Calculated properties

In2GaAlSb4 (space group P3m1), +2.4% biaxial strain in the (0001) plane, other dimensions held
functional: PBEsol
avg. NN distance r$_{NN}$: 2.752 angstrom
minimum first-shell distance around Ga: 2.687 angstrom
distance from Ga to its farthest first-shell neighbor: 2.757 angstrom

cubic niobium monocarbide
functional: LDA
mean density of states in a window of roughly ±0.2 eV centred on E$_{F}$: 0.362 states/eV per atom
average Fermi velocity: 8.140 10⁵ m/s

tetragonal ordered AlAs$_{0.5}$Sb$_{0.5}$ (space group P-4m2)
functional: PBEsol
hole effective mass (harmonic mean over directions): 0.185 m_0
G$_{Hill}$: 33.51 GPa
E$_{VRH}$: 85.12 GPa
elastic stiffness c11: 112.6 GPa
elastic stiffness c12: 26.21 GPa

RuCrO₃ (space group R3c, #161)
functional: HSE06
remark: not the ground state
theoretical min. direct gap: 2.122 eV
largest local spin magnetic moment μ$_{spin}$: 2.783 μ_B

tetragonal NaSnP (space group P4/nmm)
functional: PBEsol
formation energy: -0.08 eV per atom

trigonal PdAl$_{2}$Ge$_{2}$ (space group P-3m1)
functional: PET-OMat-S (machine-learned potential)
formation energy: -0.14 eV per atom

rhombohedral Mg$_{2}$Cu$_{3}$Zn (space group R-3m)
functional: PBE
remark: without LO-TO splitting
highest-frequency Γ mode without LO–TO splitting: 313 1/cm

PtSn3P2 (space group P1)
functional: PBE
average volume per atom: 23.9 A^3/atom